Compound, Symmetry, Case, Method, Result
Pb2TiMnO6, P4/mmm, -1.6% uniaxial strain along [110], CHGNet 0.3.0 (machine-learned potential), "energy relative to the unstrained cell 1.659 meV/atom; uniaxial stress, positive in tension -2.759 GPa"
rhombohedral ScGaAl2O6, "R3, #146", "+1.5% strain along the [0001] axis, no transverse cell relaxation", MACE-MPA-0 (machine-learned potential), "energy relative to the unstrained cell 1.924 meV/atom; uniaxial stress, positive in tension 4.201 GPa"
rhombohedral ordered Ge0.5Si2.5N4, "R-3m, #166", "+1.5% biaxial strain in (0001), no Poisson relaxation", PBEsol, "energy relative to the unstrained cell 8.921 meV/atom; mean in-plane stress, positive in tension 11.05 GPa"
InAlN2, P3m1, "+3% uniaxial strain along [0001], other dimensions held", PBE, "energy relative to the unstrained cell 11.18 meV/atom; uniaxial stress, positive in tension 9.036 GPa"
orthorhombic Ge2N2O, "Cmc21, #36", uniaxial [001] strain of -1.5%, MACE-MPA-0 (machine-learned potential), "energy relative to the unstrained cell 1.896 meV/atom; uniaxial stress, positive in tension -2.843 GPa"
GeSi2, I-4m2, +1% biaxial strain in the (001) plane, SCAN, "energy relative to the unstrained cell 2.172 meV/atom; mean in-plane stress, positive in tension 1.683 GPa"
orthorhombic Hf4ZrCN4, "Imm2, #44", "-2.4% biaxial strain in (001), no Poisson relaxation", MACE-MPA-0 (machine-learned potential), "energy relative to the unstrained cell 30.86 meV/atom; mean in-plane stress, positive in tension -18.55 GPa"
rhombohedral Y2Sc5N7, "R-3m, #166", -0.75% biaxial strain parallel to (0001), PBEsol, "energy relative to the unstrained cell 2.039 meV/atom; mean in-plane stress, positive in tension -3.431 GPa"
monoclinic HfZr2TiN4, "P2/m, #10", +2.4% biaxial strain parallel to (001), PET-OMAD-S (machine-learned potential), "energy relative to the unstrained cell 14.38 meV/atom; mean in-plane stress, positive in tension 8.653 GPa"
orthorhombic ordered Sn0.5Ge0.25Si0.25, "Pmm2, #25", uniaxial [001] strain of +1%, GFN1-xTB (tight binding), "energy relative to the unstrained cell 0.412 meV/atom; uniaxial stress, positive in tension 0.421 GPa"
orthorhombic InAlPSb, "Pmm2, #25", -2% biaxial strain parallel to (001), revPBE+D3(BJ), "energy relative to the unstrained cell 5.876 meV/atom; mean in-plane stress, positive in tension -1.793 GPa"
21R-SiC, R3m, -3% uniaxial strain along [1-100], MACE-MPA-0 (machine-learned potential), "energy relative to the unstrained cell 12.16 meV/atom; uniaxial stress, positive in tension -12.33 GPa"
TiNiAl4, Amm2, +1.5% shear strain between [100] and [001], MEAM (force field), energy relative to the unstrained cell 0.664 meV/atom; shear stress 0.944 GPa
rhombohedral HgZnSSe, "R3m, #160", +3% biaxial strain parallel to (0001), PBEsol, "energy relative to the unstrained cell 11.62 meV/atom; mean in-plane stress, positive in tension 2.613 GPa"
rhombohedral InGaAl3N5, "R3m, #160", "+2% biaxial strain in (0001), no Poisson relaxation", MACE-MPA-0 (machine-learned potential), "energy relative to the unstrained cell 12.40 meV/atom; mean in-plane stress, positive in tension 8.144 GPa"
monoclinic InGa5N6, "Cm, #8", uniaxial [001] strain of +1%, PET-OMAD-S (machine-learned potential), "energy relative to the unstrained cell 1.092 meV/atom; uniaxial stress, positive in tension 2.886 GPa"
orthorhombic In3Ga2P3As2, "Imm2, #44", +0.75% biaxial strain parallel to (010), LDA, "energy relative to the unstrained cell 1.192 meV/atom; mean in-plane stress, positive in tension 1.073 GPa"
rhombohedral Li2TaNbO6, "R3, #146", uniaxial [11-20] strain of +1.2%, PET-OMat-S+D3(BJ) (machine-learned potential), "energy relative to the unstrained cell 0.844 meV/atom; uniaxial stress, positive in tension 2.135 GPa"
monoclinic BaSrTi2O6 (BST 50/50), "Cm, #8", under +4.5% shear between [100] and [010], PBEsol, energy relative to the unstrained cell 3.537 meV/atom; shear stress 2.407 GPa
trigonal ordered In0.75Ga0.25Se, "P3m1, #156", +1% biaxial strain parallel to (11-20), PBE+D3(BJ), "energy relative to the unstrained cell 0.880 meV/atom; mean in-plane stress, positive in tension 0.535 GPa"
BiScSTe2, -, "sheet, +3% biaxial strain in its plane", MACE-MPA-0 (machine-learned potential), "energy relative to the unstrained cell 11.84 meV/atom; mean in-plane stress, positive in tension 2.045 N/m"
zinc-blende gallium(III) antimonide, -, uniaxial [111] strain of -1.5%, PBEsol, "energy relative to the unstrained cell 1.810 meV/atom; uniaxial stress, positive in tension -1.359 GPa"
rhombohedral Rb4PtPdF12, "R-3m, #166", "-2.4% biaxial strain in (0001), no Poisson relaxation", PET-OMat-S (machine-learned potential), "energy relative to the unstrained cell 2.624 meV/atom; mean in-plane stress, positive in tension -0.989 GPa"
ordered W0.5Mo0.5Se2, -, "free-standing 2D crystal, both in-plane lattice constants changed by -1.2%", Stillinger-Weber (force field), "energy relative to the unstrained cell 4.270 meV/atom; mean in-plane stress, positive in tension -1.844 N/m"